Calculated properties

With r2SCAN+rVV10, we obtain for half-Heusler BiPtSc a ΔHf of -1.05 eV per atom.
Calculations on intermetallic LaPtGa (space group Pnma, No. 62) with r2SCAN meta-GGA yield a density of 10.35 g cm⁻³, a decomposition energy (negative if stable) of -20 meV/atom, an energy of cohesion of 5.27 eV per atom and a density of states at the Fermi level of 0.50 per eV per atom.
Calculations on the C_i defect in iron aluminum silicide (Fe3AlSi2) (space group P4/mmm, No. 123) with r2SCAN meta-GGA yield an E_bind (single C interstitial) of -2.01 eV, a relaxation volume of one C interstitial of 10.1 Å³ and a total magnetic moment of the cell with one extra C atom relative to the pristine cell of 0.00 μ_B.
Calculations on a (01-18)-oriented surface of intermetallic Ti2VMo2 (space group R-3m, No. 166) with DFT (PBEsol) yield a surface energy γ of 2.55 J/m2.
With r2SCAN meta-GGA, we obtain for the (012) surface of Co3Ni5 (space group P2/m) (remark: on (012), next to Ni) a dissociation barrier of adsorbed CH4 (r2SCAN) of 0.92 eV, a dissociative adsorption barrier of gas-phase CH4 (r2SCAN) of 0.862 eV and a r2SCAN saddle-point energy for CH4 dissociation of 0.86 eV.
Calculations on a (111)-oriented surface of manganese iridium silicide (MnIrSi) (space group Pnma, No. 62) with r2SCAN meta-GGA yield a vacuum work function of 4.52 eV.
Calculations on Rh6MgSiP3 (space group P-6m2, No. 187) with r2SCAN+rVV10 yield a bulk modulus B0 of 228 GPa.
Calculations on monoclinic Pt2LaGe2 (space group P21/c, No. 14) with r2SCAN meta-GGA yield a density of 11.46 g cm⁻³, a decomposition energy (negative if stable) of -70 meV/atom, an energy of cohesion of 5.65 eV per atom and a density of states at the Fermi level of 0.38 per eV per atom.
With optB86b-vdW, with faces that a learned potential relaxed and DFT didn't, we obtain for tin telluride (SnTe5) (space group P2/m, No. 10) a nanoparticle formation energy ΔEf at a size of 5 nm, using slab models relaxed only with a machine-learned interatomic potential of 0.024 eV per atom.
Calculations on the (116) surface of Ni3Pt4Zn (space group I4/mmm) with r2SCAN meta-GGA yield a surface energy γ of 1.90 J/m2.
With r2SCAN meta-GGA, we obtain for a (0001)-oriented surface of rhombohedral Sb2Te3 (space group R-3m, No. 166) a valence band maximum below the vacuum level of 5.15 eV.
With r2SCAN meta-GGA, we obtain for TiFe3Bi3BaO12 (space group P1, No. 1) a ΔHf of -1.95 eV per atom.
With DD-r2SCANH with spin-orbit coupling, we obtain for SiAs4Se8 (space group F-43m, No. 216) a difference between the lowest direct and fundamental band gaps (E_dir − Eg) in DD-r2SCANH of 0.69 eV.
Calculations on Heusler CuAuZn2 (space group Fm-3m) with r2SCAN meta-GGA yield a density of 11.49 g cm⁻³, a decomposition energy (negative if stable) of 15 meV/atom, an energy of cohesion of 2.72 eV per atom and a density of states at the Fermi level of 0.23 per eV per atom.
With r2SCAN+rVV10, we obtain for nickel indium antimonide (NiInSb) (space group F-43m, No. 216) a ΔHf of -0.19 eV per atom.
With r2SCAN meta-GGA, we obtain for copper hafnium zirconium oxide (CuHf7Zr8O32) (space group I-42m, No. 121) a maximum on-site magnetic moment of 1.04 μ_B, a saturation magnetic polarisation Js of 0.00 T and an E(lowest non-FM order) − E(FM) of -6 meV per magnetic atom.